First-principles data

formula & symmetry & case & functional & result \\
\hline
tetragonal ordered SnSe0.5Te0.5 & P4/mmm, No. 123 & +2.25% (100) biaxial strain, out-of-plane dimension fixed & GGA-PBEsol & strain energy 10.36 meV per atom; direction-averaged in-plane stress σ_ip (positive for tension) 2.443 GPa \\
hexagonal CaCuP & P6_3/mmc, No. 194 & (0001) biaxial strain, ε = -1.5% & PET-MAD-S 1.6 (machine-learned potential) & strain energy 5.335 meV per atom; direction-averaged in-plane stress σ_ip (positive for tension) -3.163 GPa \\
monoclinic AgCu5I6 & Pm, No. 6 & ε_[010] = +0.75%, uniaxial & SevenNet-l3i5 (machine-learned potential) & strain energy 0.166 meV per atom; applied uniaxial stress (σ > 0 for tension) 0.243 GPa \\
alpha-quartz SiO2 & P3221 & +0.5% biaxial strain in the (0001) plane & r²SCAN & strain energy -0.008 meV per atom; direction-averaged in-plane stress σ_ip (positive for tension) 0.500 GPa \\
hexagonal WN2 (tungsten dinitride) & P6_3/mmc, No. 194 & ε_[0001] = -1.2%, uniaxial & GGA-PBE & strain energy 3.823 meV per atom; applied uniaxial stress (σ > 0 for tension) -10.34 GPa \\
monoclinic ordered Sn0.6Si0.4 & Cm, No. 8 & (001) biaxial strain, ε = -1% & GGA-PBEsol & strain energy 2.022 meV per atom; direction-averaged in-plane stress σ_ip (positive for tension) -1.122 GPa \\
tetragonal TaN (tantalum nitride) & I4_1md, No. 109 & (001) biaxial strain, ε = -1% & SevenNet-0+D3(BJ) (machine-learned potential) & strain energy 4.655 meV per atom; direction-averaged in-plane stress σ_ip (positive for tension) -6.999 GPa \\
Sc3NSe3 & P-62m & +3% uniaxial strain along [11-20] & CHGNet 0.3.0 (machine-learned potential) & strain energy 3.412 meV per atom; applied uniaxial stress (σ > 0 for tension) 1.968 GPa \\